Computed values

Calculations on orthorhombic K2PtS2 (potassium platinum sulfide) (Immm) ((010)-plane biaxial strain: +3%, cell clamped out of plane) with M06 yield a calculated smallest direct gap of 3.973 eV.

Calculations on rhombohedral Al7P2As3Sb2 (R3m) ((10-10)-plane biaxial strain: +3%, cell clamped out of plane) with DFT (r2SCAN) yield a calculated smallest direct gap of 0.651 eV.